Relaxed structures from a DFT study of CF2 adsorbed on bare Si(111), with adatoms and rest atoms (2×2)

They can include metastable forms and reference structures, such as a clean host or a free molecule. Learned potentials proposed many of the starting structures, and made any amorphous part.

A slab (CF2H12Si75), relaxed in r2SCAN+rVV10 with the first 36 atoms held:
90
Lattice="13.3149 0 0 -6.6574 11.531 0 0 0 27" pbc="T T F"
H 2.221 0.004 5
H 8.894 0.004 5.002
H 5.543 1.939 5.002
H 12.199 1.91 5.002
H 2.236 3.848 5.002
H 8.879 3.847 5
H -1.115 5.782 5.002
H 5.541 5.754 5.002
H -4.421 7.691 5.002
H 2.221 7.691 5
H -1.116 9.598 5.002
H 5.543 9.626 5.002
Si 2.219 0 6.497
Si 8.877 0 6.497
Si -1.11 1.922 6.497
Si 5.548 1.922 6.497
Si 2.219 3.844 6.497
Si 8.877 3.844 6.497
Si -1.11 5.766 6.497
Si 5.548 5.766 6.497
Si -4.438 7.687 6.497
Si 2.219 7.687 6.497
Si -1.11 9.609 6.497
Si 5.548 9.609 6.497
Si 0 0 7.282
Si 6.657 0 7.282
Si 3.329 1.922 7.282
Si 9.986 1.922 7.282
Si 0 3.844 7.282
Si 6.657 3.844 7.282
Si -3.329 5.766 7.282
Si 3.329 5.766 7.282
Si 0 7.687 7.282
Si 6.657 7.687 7.282
Si -3.329 9.609 7.282
Si 3.329 9.609 7.282
Si 0.076 0.003 9.623
Si 3.297 1.858 9.629
Si 9.954 1.989 9.629
Si 6.734 3.844 9.623
Si 9.963 5.723 9.637
Si 3.307 5.825 9.616
Si 0.07 7.689 9.625
Si 3.306 9.552 9.616
Si -3.352 9.654 9.638
Si 6.654 0.004 9.663
Si -0.003 3.843 9.663
Si 6.658 7.689 9.663
Si 11.103 0.004 10.061
Si 4.446 3.842 10.062
Si -2.195 7.688 10.168
Si 1.101 1.939 10.514
Si 7.759 1.908 10.514
Si -2.204 3.853 10.529
Si 1.116 5.75 10.48
Si 7.756 5.779 10.511
Si 4.454 7.689 10.512
Si 1.115 9.627 10.479
Si 7.756 9.6 10.51
Si -2.204 11.524 10.53
Si 11.054 0.024 12.328
Si 4.396 3.832 12.328
Si -2.318 7.693 12.453
Si 4.268 0.018 12.944
Si 1.158 1.792 12.916
Si 7.814 2.058 12.916
Si 10.925 3.833 12.944
Si 7.769 5.634 12.907
Si 1.189 5.878 12.861
Si 4.267 7.691 12.913
Si 1.19 9.503 12.86
Si -5.547 9.746 12.907
Si 8.956 0.018 13.437
Si 2.299 3.832 13.437
Si 5.444 5.667 13.442
Si -1.122 5.82 13.439
Si -1.121 9.562 13.44
Si 5.442 9.715 13.441
Si 12.129 1.823 13.453
Si 5.47 2.028 13.453
Si 8.84 7.69 13.481
Si 8.837 3.853 14.04
Si 2.177 7.69 13.992
Si -4.478 11.526 14.04
Si 4.408 3.853 14.726
Si 4.407 11.527 14.726
Si -1.642 7.69 14.842
C -3.593 7.69 15.247
F 9.398 6.592 16.006
F -3.917 8.789 16.006

A slab (CF2H12Si75), relaxed in r2SCAN+rVV10 with the first 36 atoms held:
90
Lattice="13.3149 0 0 -6.6574 11.531 0 0 0 27" pbc="T T F"
H 2.221 0.004 5
H 8.894 0.004 5.002
H 5.543 1.939 5.002
H 12.199 1.91 5.002
H 2.236 3.848 5.002
H 8.879 3.847 5
H -1.115 5.782 5.002
H 5.541 5.754 5.002
H -4.421 7.691 5.002
H 2.221 7.691 5
H -1.116 9.598 5.002
H 5.543 9.626 5.002
Si 2.219 0 6.497
Si 8.877 0 6.497
Si -1.11 1.922 6.497
Si 5.548 1.922 6.497
Si 2.219 3.844 6.497
Si 8.877 3.844 6.497
Si -1.11 5.766 6.497
Si 5.548 5.766 6.497
Si -4.438 7.687 6.497
Si 2.219 7.687 6.497
Si -1.11 9.609 6.497
Si 5.548 9.609 6.497
Si 0 0 7.282
Si 6.657 0 7.282
Si 3.329 1.922 7.282
Si 9.986 1.922 7.282
Si 0 3.844 7.282
Si 6.657 3.844 7.282
Si -3.329 5.766 7.282
Si 3.329 5.766 7.282
Si 0 7.687 7.282
Si 6.657 7.687 7.282
Si -3.329 9.609 7.282
Si 3.329 9.609 7.282
Si 0.061 0.004 9.617
Si 3.307 1.869 9.627
Si 9.956 1.992 9.633
Si 6.735 3.842 9.622
Si 9.962 5.721 9.64
Si 3.301 5.827 9.615
Si 0.062 7.689 9.63
Si -3.345 9.643 9.635
Si 3.304 9.553 9.613
Si 6.67 0.005 9.666
Si -0.009 3.853 9.667
Si 6.649 7.674 9.653
Si 11.094 0.003 10.071
Si 4.452 3.854 10.067
Si -2.203 7.681 10.194
Si 1.104 1.938 10.484
Si 7.764 1.913 10.531
Si -2.205 3.854 10.549
Si 1.115 5.754 10.494
Si 7.755 5.774 10.509
Si 4.45 7.69 10.508
Si 1.117 9.622 10.486
Si 7.751 9.593 10.46
Si -2.198 11.523 10.503
Si 11.038 0.065 12.338
Si 4.392 3.808 12.335
Si -2.289 7.681 12.483
Si 7.684 9.612 12.837
Si 4.431 0 12.914
Si 1.09 1.905 12.881
Si 7.829 2.077 12.938
Si 7.745 5.632 12.894
Si 1.198 5.891 12.875
Si 4.265 7.686 12.905
Si 1.234 9.515 12.864
Si 10.938 3.873 12.969
Si 8.961 0.033 13.444
Si 2.32 3.864 13.447
Si 5.439 5.659 13.41
Si 5.399 9.727 13.43
Si 12.092 1.837 13.489
Si 5.494 2.065 13.489
Si -1.098 5.843 13.514
Si 8.875 7.655 13.549
Si -1.057 9.518 13.488
Si -4.471 11.493 13.609
Si 8.839 3.889 14.044
Si 2.199 7.697 14.002
Si 4.417 3.886 14.764
Si 4.403 11.517 14.771
Si -1.794 7.712 14.891
C -3.603 7.8 15.156
F -4.498 11.491 15.223
F -4.188 7.943 16.373

A slab (CF2H12Si75), relaxed in r2SCAN+rVV10 with the first 36 atoms held:
90
Lattice="13.3149 0 0 -6.6574 11.531 0 0 0 27" pbc="T T F"
H 2.221 0.004 5
H 8.894 0.004 5.002
H 5.543 1.939 5.002
H 12.199 1.91 5.002
H 2.236 3.848 5.002
H 8.879 3.847 5
H -1.115 5.782 5.002
H 5.541 5.754 5.002
H -4.421 7.691 5.002
H 2.221 7.691 5
H -1.116 9.598 5.002
H 5.543 9.626 5.002
Si 2.219 0 6.497
Si 8.877 0 6.497
Si -1.11 1.922 6.497
Si 5.548 1.922 6.497
Si 2.219 3.844 6.497
Si 8.877 3.844 6.497
Si -1.11 5.766 6.497
Si 5.548 5.766 6.497
Si -4.438 7.687 6.497
Si 2.219 7.687 6.497
Si -1.11 9.609 6.497
Si 5.548 9.609 6.497
Si 0 0 7.282
Si 6.657 0 7.282
Si 3.329 1.922 7.282
Si 9.986 1.922 7.282
Si 0 3.844 7.282
Si 6.657 3.844 7.282
Si -3.329 5.766 7.282
Si 3.329 5.766 7.282
Si 0 7.687 7.282
Si 6.657 7.687 7.282
Si -3.329 9.609 7.282
Si 3.329 9.609 7.282
Si 0.055 0.042 9.595
Si 3.313 1.859 9.638
Si 9.949 1.991 9.632
Si 9.957 5.712 9.645
Si 3.296 5.821 9.618
Si 6.637 7.637 9.622
Si 0.052 7.688 9.641
Si 3.299 9.546 9.615
Si -3.326 9.637 9.617
Si 6.678 0.009 9.668
Si 0.007 3.834 9.686
Si 6.748 3.879 9.656
Si 11.092 -0.001 10.055
Si 4.453 3.85 10.083
Si -2.223 7.663 10.213
Si 7.725 9.587 10.258
Si 7.758 1.928 10.543
Si -2.201 3.841 10.54
Si 1.114 5.753 10.5
Si 4.45 7.684 10.501
Si 1.116 9.622 10.504
Si -2.186 11.514 10.507
Si 1.13 1.921 10.558
Si 7.788 5.82 10.603
Si 10.995 0.12 12.316
Si 4.443 3.87 12.355
Si -2.284 7.814 12.494
Si 7.595 9.623 12.539
Si 10.968 3.89 12.949
Si 1.171 5.9 12.88
Si 4.271 7.68 12.902
Si 1.238 9.51 12.887
Si -2.201 11.467 12.912
Si 1.161 1.813 13.007
Si 7.809 2.116 12.96
Si 7.902 5.826 13.062
Si 5.38 9.752 13.342
Si 8.946 0.059 13.453
Si 12.123 1.847 13.491
Si 5.469 2.055 13.494
Si 2.334 3.874 13.486
Si 5.527 5.708 13.454
Si -1.125 5.874 13.523
Si -1.026 9.485 13.559
Si -4.446 11.248 13.569
Si -4.351 8.06 13.725
Si 2.215 7.687 14.015
Si 8.888 3.917 14.059
Si 4.43 11.516 14.718
Si 4.437 3.908 14.759
Si -2.01 7.607 14.908
C -4.406 9.846 15.017
F -5.588 9.766 15.711
F -3.446 9.972 15.967

A slab (CF2H12Si75), relaxed in r2SCAN+rVV10 with the first 36 atoms held:
90
Lattice="13.3149 0 0 -6.6574 11.531 0 0 0 27" pbc="T T F"
H 2.221 0.004 5
H 8.894 0.004 5.002
H 5.543 1.939 5.002
H 12.199 1.91 5.002
H 2.236 3.848 5.002
H 8.879 3.847 5
H -1.115 5.782 5.002
H 5.541 5.754 5.002
H -4.421 7.691 5.002
H 2.221 7.691 5
H -1.116 9.598 5.002
H 5.543 9.626 5.002
Si 2.219 0 6.497
Si 8.877 0 6.497
Si -1.11 1.922 6.497
Si 5.548 1.922 6.497
Si 2.219 3.844 6.497
Si 8.877 3.844 6.497
Si -1.11 5.766 6.497
Si 5.548 5.766 6.497
Si -4.438 7.687 6.497
Si 2.219 7.687 6.497
Si -1.11 9.609 6.497
Si 5.548 9.609 6.497
Si 0 0 7.282
Si 6.657 0 7.282
Si 3.329 1.922 7.282
Si 9.986 1.922 7.282
Si 0 3.844 7.282
Si 6.657 3.844 7.282
Si -3.329 5.766 7.282
Si 3.329 5.766 7.282
Si 0 7.687 7.282
Si 6.657 7.687 7.282
Si -3.329 9.609 7.282
Si 3.329 9.609 7.282
Si 0.051 0.002 9.638
Si 3.29 1.861 9.629
Si 9.953 1.982 9.625
Si 6.721 3.853 9.616
Si 9.948 5.717 9.616
Si 3.292 5.831 9.623
Si 0.075 7.692 9.629
Si 3.304 9.567 9.638
Si -3.364 9.675 9.623
Si 0.006 3.842 9.663
Si 6.659 7.688 9.663
Si 0.001 11.527 9.663
Si 4.433 3.848 10.061
Si -2.219 7.694 10.061
Si 11.085 0.02 10.168
Si 4.457 0 10.514
Si 1.096 1.931 10.53
Si 7.752 1.919 10.479
Si -2.206 3.857 10.479
Si 1.103 5.751 10.514
Si 7.76 5.779 10.511
Si 4.455 7.684 10.512
Si 1.111 9.627 10.529
Si 7.765 9.594 10.511
Si 4.449 3.802 12.328
Si -2.178 7.663 12.327
Si 4.493 11.448 12.453
Si 1.211 1.782 12.944
Si 7.825 2.045 12.86
Si 10.964 3.86 12.86
Si 7.857 5.618 12.913
Si 1.204 5.873 12.916
Si 4.324 7.623 12.908
Si 1.186 9.455 12.944
Si -5.429 9.677 12.907
Si -2.355 11.507 12.915
Si 8.93 0.015 13.439
Si 12.171 1.889 13.439
Si 5.498 1.984 13.436
Si 5.515 5.625 13.443
Si -1.134 5.843 13.436
Si -4.294 7.648 13.442
Si 2.35 3.829 13.453
Si -1.156 9.493 13.453
Si 5.569 9.579 13.481
Si 8.9 3.807 13.991
Si 2.248 7.657 14.04
Si -4.422 11.493 14.04
Si 4.462 3.82 14.726
Si -2.206 7.657 14.726
Si 10.81 0.501 14.842
C 5.129 10.344 15.247
F 4.341 9.514 16.008
F 6.242 10.613 16.005

A slab (CF2H12Si75), relaxed in r2SCAN+rVV10 with the first 36 atoms held:
90
Lattice="13.3149 0 0 -6.6574 11.531 0 0 0 27" pbc="T T F"
H 2.221 0.004 5
H 8.894 0.004 5.002
H 5.543 1.939 5.002
H 12.199 1.91 5.002
H 2.236 3.848 5.002
H 8.879 3.847 5
H -1.115 5.782 5.002
H 5.541 5.754 5.002
H -4.421 7.691 5.002
H 2.221 7.691 5
H -1.116 9.598 5.002
H 5.543 9.626 5.002
Si 2.219 0 6.497
Si 8.877 0 6.497
Si -1.11 1.922 6.497
Si 5.548 1.922 6.497
Si 2.219 3.844 6.497
Si 8.877 3.844 6.497
Si -1.11 5.766 6.497
Si 5.548 5.766 6.497
Si -4.438 7.687 6.497
Si 2.219 7.687 6.497
Si -1.11 9.609 6.497
Si 5.548 9.609 6.497
Si 0 0 7.282
Si 6.657 0 7.282
Si 3.329 1.922 7.282
Si 9.986 1.922 7.282
Si 0 3.844 7.282
Si 6.657 3.844 7.282
Si -3.329 5.766 7.282
Si 3.329 5.766 7.282
Si 0 7.687 7.282
Si 6.657 7.687 7.282
Si -3.329 9.609 7.282
Si 3.329 9.609 7.282
Si 0.054 0 9.624
Si 3.307 1.871 9.617
Si 9.957 1.976 9.633
Si 6.731 3.845 9.626
Si 9.953 5.702 9.63
Si 3.297 5.829 9.629
Si 0.075 7.687 9.626
Si 3.299 9.556 9.633
Si -3.351 9.659 9.617
Si 6.68 0.001 9.659
Si -0.008 3.857 9.663
Si 6.649 7.675 9.662
Si 11.094 0 10.126
Si 4.446 3.85 10.076
Si -2.211 7.679 10.073
Si 4.471 -0.001 10.469
Si 1.105 1.944 10.469
Si 7.759 1.914 10.524
Si -2.206 3.84 10.531
Si 1.105 5.754 10.52
Si 7.761 5.779 10.522
Si 4.451 7.693 10.531
Si 1.102 9.619 10.524
Si 7.763 9.588 10.469
Si 4.443 3.861 12.348
Si -2.22 7.675 12.345
Si 11.063 0.003 12.401
Si 4.418 0.004 12.859
Si 1.084 1.939 12.855
Si 7.836 2.034 12.924
Si 10.948 3.838 12.938
Si 7.824 5.63 12.927
Si 1.166 5.902 12.924
Si 4.291 7.698 12.939
Si 1.181 9.499 12.925
Si 7.74 9.598 12.857
Si 8.961 0.001 13.508
Si 12.108 1.818 13.527
Si 5.496 2.051 13.477
Si 2.341 3.877 13.458
Si 5.485 5.679 13.46
Si -1.174 5.856 13.459
Si -4.319 7.654 13.46
Si -1.159 9.485 13.47
Si 5.45 9.717 13.529
Si 2.156 0.004 13.58
Si 8.867 3.837 14.033
Si 2.208 7.694 14.032
Si 4.429 3.857 14.784
Si -2.227 7.68 14.776
Si 11.046 0.003 14.89
C 1.91 0.009 15.405
F 1.968 1.094 16.166
F -4.644 10.465 16.175

A slab (CF2H12Si75), relaxed in r2SCAN+rVV10 with the first 36 atoms held:
90
Lattice="13.3149 0 0 -6.6574 11.531 0 0 0 27" pbc="T T F"
H 2.221 0.004 5
H 8.894 0.004 5.002
H 5.543 1.939 5.002
H 12.199 1.91 5.002
H 2.236 3.848 5.002
H 8.879 3.847 5
H -1.115 5.782 5.002
H 5.541 5.754 5.002
H -4.421 7.691 5.002
H 2.221 7.691 5
H -1.116 9.598 5.002
H 5.543 9.626 5.002
Si 2.219 0 6.497
Si 8.877 0 6.497
Si -1.11 1.922 6.497
Si 5.548 1.922 6.497
Si 2.219 3.844 6.497
Si 8.877 3.844 6.497
Si -1.11 5.766 6.497
Si 5.548 5.766 6.497
Si -4.438 7.687 6.497
Si 2.219 7.687 6.497
Si -1.11 9.609 6.497
Si 5.548 9.609 6.497
Si 0 0 7.282
Si 6.657 0 7.282
Si 3.329 1.922 7.282
Si 9.986 1.922 7.282
Si 0 3.844 7.282
Si 6.657 3.844 7.282
Si -3.329 5.766 7.282
Si 3.329 5.766 7.282
Si 0 7.687 7.282
Si 6.657 7.687 7.282
Si -3.329 9.609 7.282
Si 3.329 9.609 7.282
Si 3.296 1.865 9.624
Si 9.947 1.985 9.629
Si 6.709 3.845 9.638
Si 9.951 5.702 9.623
Si 3.304 5.811 9.638
Si 0.074 7.685 9.629
Si 3.292 9.547 9.623
Si -3.366 9.661 9.616
Si -6.594 11.524 9.616
Si 6.663 0.004 9.663
Si 0.001 3.851 9.663
Si 6.659 7.69 9.663
Si -2.219 7.682 10.062
Si 4.434 11.529 10.061
Si 4.428 3.826 10.168
Si 1.094 1.928 10.479
Si 7.754 1.915 10.53
Si -2.2 3.846 10.514
Si 1.111 5.751 10.53
Si 7.764 5.783 10.511
Si 4.455 7.694 10.511
Si 1.102 9.627 10.514
Si 7.761 9.598 10.511
Si -2.206 11.52 10.479
Si 11.103 0.051 12.328
Si -2.179 7.72 12.328
Si 4.491 3.934 12.454
Si 1.167 1.802 12.859
Si 7.866 2.065 12.944
Si 10.959 3.874 12.915
Si 7.886 5.701 12.908
Si 1.185 5.923 12.944
Si 4.323 7.758 12.907
Si 1.204 9.505 12.915
Si -5.46 9.76 12.912
Si -2.352 11.521 12.86
Si 12.155 1.865 13.436
Si 5.511 1.961 13.44
Si 2.271 3.831 13.44
Si -4.294 7.73 13.442
Si -1.134 9.538 13.437
Si 5.513 9.755 13.442
Si 9.006 0.018 13.453
Si 5.569 5.802 13.479
Si -1.158 5.887 13.453
Si 2.242 0.04 13.99
Si 8.893 3.884 14.04
Si 2.247 7.721 14.04
Si 11.119 0.028 14.726
Si -2.206 7.721 14.726
Si 4.151 3.347 14.843
C 5.129 5.035 15.245
F 6.244 4.764 16.002
F 4.343 5.865 16.008

A slab (CF2H12Si75), relaxed in r2SCAN+rVV10 with the first 36 atoms held:
90
Lattice="13.3149 0 0 -6.6574 11.531 0 0 0 27" pbc="T T F"
H 2.221 0.004 5
H 8.894 0.004 5.002
H 5.543 1.939 5.002
H 12.199 1.91 5.002
H 2.236 3.848 5.002
H 8.879 3.847 5
H -1.115 5.782 5.002
H 5.541 5.754 5.002
H -4.421 7.691 5.002
H 2.221 7.691 5
H -1.116 9.598 5.002
H 5.543 9.626 5.002
Si 2.219 0 6.497
Si 8.877 0 6.497
Si -1.11 1.922 6.497
Si 5.548 1.922 6.497
Si 2.219 3.844 6.497
Si 8.877 3.844 6.497
Si -1.11 5.766 6.497
Si 5.548 5.766 6.497
Si -4.438 7.687 6.497
Si 2.219 7.687 6.497
Si -1.11 9.609 6.497
Si 5.548 9.609 6.497
Si 0 0 7.282
Si 6.657 0 7.282
Si 3.329 1.922 7.282
Si 9.986 1.922 7.282
Si 0 3.844 7.282
Si 6.657 3.844 7.282
Si -3.329 5.766 7.282
Si 3.329 5.766 7.282
Si 0 7.687 7.282
Si 6.657 7.687 7.282
Si -3.329 9.609 7.282
Si 3.329 9.609 7.282
Si 0.049 0.031 9.598
Si 6.691 0.004 9.647
Si 3.285 1.889 9.605
Si 9.945 1.988 9.62
Si 6.74 3.866 9.639
Si 3.293 5.83 9.621
Si 6.64 7.657 9.645
Si 3.277 9.546 9.632
Si -3.317 9.605 9.628
Si 0.003 3.836 9.679
Si 9.973 5.749 9.655
Si 0.023 7.687 9.652
Si 11.081 0.002 10.058
Si 4.447 3.855 10.065
Si 7.743 9.607 10.32
Si 4.461 0.021 10.363
Si -2.206 7.666 10.383
Si 1.113 1.915 10.549
Si 7.759 1.921 10.524
Si -2.212 3.841 10.498
Si 1.107 5.755 10.498
Si 4.445 7.69 10.522
Si 1.087 9.614 10.54
Si 7.778 5.798 10.565
Si 4.442 3.847 12.334
Si 4.399 11.521 12.327
Si 7.681 9.621 12.64
Si 4.431 0.04 12.697
Si -2.228 7.644 12.715
Si 7.857 2.077 12.936
Si 10.97 3.796 12.883
Si 1.197 5.83 12.882
Si 4.253 7.665 12.932
Si 1.148 1.802 13.003
Si 7.812 5.702 12.999
Si 1.174 9.523 12.959
Si 5.516 2.033 13.42
Si 5.433 9.688 13.416
Si 8.979 0.02 13.452
Si 12.119 1.789 13.472
Si 2.354 3.825 13.482
Si -1.086 5.7 13.536
Si 5.469 5.664 13.462
Si -4.449 7.819 13.542
Si -1.169 9.589 13.525
Si -4.379 11.318 13.623
Si 8.903 3.874 14.039
Si 2.177 7.662 14.029
Si 4.447 3.82 14.74
Si 4.431 11.51 14.731
C -2.22 9.957 15.05
F -1.133 5.789 15.149
Si -4 9.505 15.284
F -1.818 11.046 15.765

A slab (CF2H12Si75), relaxed in r2SCAN+rVV10 with the first 36 atoms held:
90
Lattice="13.3149 0 0 -6.6574 11.531 0 0 0 27" pbc="T T F"
H 2.221 0.004 5
H 8.894 0.004 5.002
H 5.543 1.939 5.002
H 12.199 1.91 5.002
H 2.236 3.848 5.002
H 8.879 3.847 5
H -1.115 5.782 5.002
H 5.541 5.754 5.002
H -4.421 7.691 5.002
H 2.221 7.691 5
H -1.116 9.598 5.002
H 5.543 9.626 5.002
Si 2.219 0 6.497
Si 8.877 0 6.497
Si -1.11 1.922 6.497
Si 5.548 1.922 6.497
Si 2.219 3.844 6.497
Si 8.877 3.844 6.497
Si -1.11 5.766 6.497
Si 5.548 5.766 6.497
Si -4.438 7.687 6.497
Si 2.219 7.687 6.497
Si -1.11 9.609 6.497
Si 5.548 9.609 6.497
Si 0 0 7.282
Si 6.657 0 7.282
Si 3.329 1.922 7.282
Si 9.986 1.922 7.282
Si 0 3.844 7.282
Si 6.657 3.844 7.282
Si -3.329 5.766 7.282
Si 3.329 5.766 7.282
Si 0 7.687 7.282
Si 6.657 7.687 7.282
Si -3.329 9.609 7.282
Si 3.329 9.609 7.282
Si 0.044 0.001 9.62
Si 3.296 1.873 9.623
Si 9.956 1.974 9.626
Si 6.732 3.84 9.628
Si 9.953 5.7 9.628
Si 3.296 5.833 9.628
Si 0.075 7.694 9.628
Si 3.299 9.559 9.626
Si -3.361 9.661 9.623
Si 6.678 0.001 9.663
Si -0.01 3.856 9.664
Si 6.647 7.678 9.664
Si 11.087 0.001 10.121
Si 4.443 3.852 10.069
Si -2.215 7.681 10.068
Si 4.465 0.001 10.471
Si 1.094 1.939 10.481
Si 7.764 1.911 10.529
Si -2.209 3.84 10.528
Si 1.104 5.755 10.518
Si 7.761 5.778 10.518
Si 4.449 7.694 10.529
Si 1.107 9.622 10.53
Si 7.752 9.594 10.481
Si 4.447 3.861 12.339
Si -2.21 7.678 12.338
Si 11.086 0.003 12.383
Si 4.428 0.003 12.865
Si 1.075 1.93 12.874
Si 7.864 2.022 12.934
Si 10.954 3.829 12.932
Si 7.836 5.629 12.925
Si 1.178 5.905 12.924
Si 4.297 7.707 12.933
Si 1.209 9.511 12.935
Si 7.732 9.604 12.875
Si 9.019 0.001 13.524
Si 12.092 1.803 13.531
Si 5.521 2.049 13.464
Si 2.343 3.875 13.463
Si 5.493 5.69 13.451
Si -1.166 5.845 13.45
Si -4.315 7.659 13.462
Si -1.135 9.486 13.464
Si 5.434 9.732 13.533
Si 2.187 0.002 13.579
Si 8.877 3.839 14.034
Si 2.219 7.694 14.034
Si 4.444 3.859 14.748
Si -2.213 7.675 14.747
Si 11.083 0.003 14.961
C 2.056 0.003 15.445
F 2.305 1.096 16.171
F -4.328 10.449 16.174

A slab (H12Si75), relaxed in r2SCAN+rVV10 with the first 36 atoms held:
87
Lattice="13.3149 0 0 -6.6574 11.531 0 0 0 27" pbc="T T F"
H 2.221 0.004 5
H 8.894 0.004 5.002
H 5.543 1.939 5.002
H 12.199 1.91 5.002
H 2.236 3.848 5.002
H 8.879 3.847 5
H -1.115 5.782 5.002
H 5.541 5.754 5.002
H -4.421 7.691 5.002
H 2.221 7.691 5
H -1.116 9.598 5.002
H 5.543 9.626 5.002
Si 2.219 0 6.497
Si 8.877 0 6.497
Si -1.11 1.922 6.497
Si 5.548 1.922 6.497
Si 2.219 3.844 6.497
Si 8.877 3.844 6.497
Si -1.11 5.766 6.497
Si 5.548 5.766 6.497
Si -4.438 7.687 6.497
Si 2.219 7.687 6.497
Si -1.11 9.609 6.497
Si 5.548 9.609 6.497
Si 0 0 7.282
Si 6.657 0 7.282
Si 3.329 1.922 7.282
Si 9.986 1.922 7.282
Si 0 3.844 7.282
Si 6.657 3.844 7.282
Si -3.329 5.766 7.282
Si 3.329 5.766 7.282
Si 0 7.687 7.282
Si 6.657 7.687 7.282
Si -3.329 9.609 7.282
Si 3.329 9.609 7.282
Si 0.046 0.029 9.604
Si 6.696 0.002 9.645
Si 3.282 1.896 9.604
Si 9.943 1.98 9.614
Si 6.739 3.864 9.638
Si 3.301 5.834 9.615
Si 6.639 7.657 9.645
Si 3.272 9.548 9.638
Si -3.332 9.617 9.624
Si 0.004 3.84 9.686
Si 9.971 5.74 9.655
Si 0.031 7.689 9.655
Si 11.077 0 10.06
Si 4.447 3.86 10.061
Si 4.464 0.024 10.336
Si -2.209 7.671 10.335
Si 7.736 9.601 10.337
Si 7.762 1.919 10.519
Si -2.214 3.837 10.499
Si 1.113 5.759 10.502
Si 4.446 7.692 10.52
Si 1.113 1.917 10.551
Si 7.778 5.797 10.558
Si 1.079 9.616 10.558
Si 11.068 0.015 12.33
Si 4.456 3.887 12.332
Si 4.456 0.085 12.666
Si -2.205 7.675 12.665
Si 7.695 9.643 12.668
Si 7.868 2.075 12.927
Si 10.957 3.767 12.896
Si 1.25 5.847 12.9
Si 4.263 7.684 12.927
Si 1.177 1.813 13
Si 7.828 5.707 12.994
Si 1.141 9.528 12.993
Si -1.069 5.7 13.072
Si 5.53 2.07 13.403
Si 5.439 9.706 13.405
Si 8.987 0.021 13.453
Si 12.142 1.786 13.492
Si 2.377 3.833 13.493
Si 5.482 5.69 13.458
Si -4.401 7.823 13.518
Si -1.237 9.651 13.518
Si -4.323 11.344 13.575
Si 8.896 3.873 14.05
Si 2.191 7.685 14.05
Si 4.468 3.837 14.753
Si 4.434 11.507 14.754
Si -3.272 9.52 14.942
